DFT results

A (110)-oriented surface of MgY5Sc4 in P4/mmm, no. 123 (film thickness 9.7 Å) was studied in PBEsol, where its E_surf equals 1.10 J/m^2.
Within HSE06, a (001)-oriented surface of RuGeSi in P4/nmm, no. 129 (film thickness 5.4 Å) (remark: doubtful: it includes the strain energy of another functional's geometry) is found to have an E_surf of 1.23 J/m^2.
Within r2SCAN, a (001)-oriented surface of BiInS3 in Pnma, no. 62 (film thickness 19.5 Å) is found to have an E_surf of 0.13 J/m^2.
Within r²SCAN+SOC, a (100)-oriented surface of WTiSiGe3 in C2, no. 5 (film thickness 6.3 Å) (remark: doubtful: it includes the strain energy of another functional's geometry) is found to have an E_surf of 1.56 J/m^2.
The (100) surface of Na2UO4 in Pbam (5.7 Å film) was studied in MACE-MPA-0 (machine-learned potential), where its E_surf equals 0.53 J/m^2.
Within LAK, a (010)-oriented surface of titanium orthosilicate in P21/c, no. 14 (film thickness 8.8 Å) (remark: doubtful: it includes the strain energy of another functional's geometry) is found to have an E_surf of 0.99 J/m^2.
A (110)-oriented surface of Sc2NbZn in P4/mmm, no. 123 (film thickness 8.7 Å) was studied in N12, where its E_surf equals 1.35 J/m^2.
Within HSE06, the (100) surface of TiPtPdAu in I-4m2 (3.9 Å film) (remark: doubtful: it includes the strain energy of another functional's geometry) is found to have an E_surf of 1.72 J/m^2.
Within PBEsol, the (10-10) surface of Cs3Rb2AuBi2 in R-3m (9.1 Å film) is found to have an E_surf of 0.30 J/m^2.
Within PBEsol, a (10-11)-oriented surface of Sc6ReO12 in R-3, no. 148 (film thickness 11.7 Å) is found to have an E_surf of 1.36 J/m^2.
The (11-20) surface of YHfP2 in R-3m (3.8 Å film) was studied in WC (remark: doubtful: it includes the strain energy of another functional's geometry), where its E_surf equals 1.54 J/m^2.
Within r²SCAN+rVV10, a (11-20)-oriented surface of RbCdIrCl6 in P312, no. 149 (film thickness 6.5 Å) is found to have an E_surf of 0.44 J/m^2.
The (10-10) surface of Li3LaAs2 in P-3m1 (14.9 Å film) was studied in PBEsol, where its E_surf equals 1.18 J/m^2.
The (100) surface of Sc3FeC4 in Immm (5.0 Å film) was studied in HSE06 (remark: doubtful: it includes the strain energy of another functional's geometry), where its E_surf equals 2.15 J/m^2.
A (11-20)-oriented surface of LiAuH2 in R-3m, no. 166 (film thickness 11.0 Å) was studied in PET-OMAD-S (machine-learned potential), where its E_surf equals 0.41 J/m^2.
Within HSE06, a (110)-oriented surface of elemental gallium-III in I4/mmm, no. 139 (film thickness 6.0 Å) (remark: doubtful: it includes the strain energy of another functional's geometry) is found to have an E_surf of 0.58 J/m^2. As measured, Ga (Cmce) has a mean surface energy of 0.77 J/m² (293 K).
The (001) surface of SrIrIn2Ga2 in Pmma (7.3 Å film) was studied in r2SCAN, where its E_surf equals 0.85 J/m^2.
Within SevenNet-l3i5 (machine-learned potential), the (110) surface of K2NaIrH6 in Fm-3m (8.5 Å film) is found to have an E_surf of 0.26 J/m^2.
Within PBEsol, a (11-20)-oriented surface of SrLa2P in R3m, no. 160 (film thickness 4.1 Å) is found to have an E_surf of 0.80 J/m^2.
Within r2SCAN, a (001)-oriented surface of Ga2Al in P4/mmm, no. 123 (film thickness 18.4 Å) is found to have an E_surf of 0.56 J/m^2.
The (010) surface of Nb3Pd in Cmmm (4.4 Å film) was studied in HSE06 (remark: doubtful: it includes the strain energy of another functional's geometry), where its E_surf equals 2.17 J/m^2.
Within PET-OMat-S (machine-learned potential), a (100)-oriented surface of Cu2GeSSe2 in Cmc21, no. 36 (film thickness 17.3 Å) is found to have an E_surf of 0.14 J/m^2.
Within MACE-MPA-0 (machine-learned potential), a (100)-oriented surface of Ni5Sn in Cmmm, no. 65 (film thickness 7.3 Å) is found to have an E_surf of 2.14 J/m^2.
A (100)-oriented surface of WMo2Ge6 in Fmmm, no. 69 (film thickness 7.0 Å) was studied in MACE-MPA-0 (machine-learned potential), where its E_surf equals 1.30 J/m^2.
The (11-20) surface of Mg2LaAu4Zn in R-3m (9.0 Å film) was studied in r2SCAN, where its E_surf equals 0.95 J/m^2.
Within SevenNet-0 (machine-learned potential), a (100)-oriented surface of NbMo2Al8 in C2/m, no. 12 (film thickness 9.1 Å) is found to have an E_surf of 1.49 J/m^2.
Within PBEsol, a (110)-oriented surface of PbSn2S2Se in Cmc21, no. 36 (film thickness 17.0 Å) (remark: doubtful: the cells may differ in a second way, such as a distortion that only some of them made, so their differences needn't come from the stated change) is found to have an E_surf of 0.11 J/m^2.
Within HSE06, a (10-10)-oriented surface of Y6GaAs2 in P-62m, no. 189 (film thickness 6.8 Å) (remark: doubtful: it includes the strain energy of another functional's geometry) is found to have an E_surf of 0.74 J/m^2.
Within r2SCAN, a (10-10)-oriented surface of C14 HfFe2 (film thickness 4.2 Å) is found to have an E_surf of 2.50 J/m^2.
A (100)-oriented surface of MnFe2Pt8 in C2/m, no. 12 (film thickness 13.3 Å) was studied in r2SCAN, where its E_surf equals 2.10 J/m^2.
A (11-20)-oriented surface of CoPtNi3 in R3m, no. 160 (film thickness 7.7 Å) was studied in PET-OMat-S (machine-learned potential), where its E_surf equals 2.25 J/m^2.
A (110)-oriented surface of MgNi2Ga in P4/mmm, no. 123 (film thickness 8.3 Å) was studied in HSE06 (remark: doubtful: it includes the strain energy of another functional's geometry), where its E_surf equals 1.21 J/m^2.